When tetragonal TlInTe2 (space group I4/mcm) is calculated with r²SCAN+rVV10 (remark: without LO-TO splitting), the highest Γ-point phonon frequency is 189 1/cm.
When spinel cadmium aluminate is calculated with r²SCAN0 (remark: without LO-TO splitting), the highest Γ-point phonon frequency is 822 1/cm.
We ran r²SCANh on spinel Rh2CdO4 (remark: without LO-TO splitting) and found that its highest Γ-point phonon frequency is 645 1/cm.
When WGd6O12 (space group R-3, No. 148) is calculated with HSE06 hybrid DFT (remark: without LO-TO splitting), the highest Γ-point phonon frequency is 803 1/cm.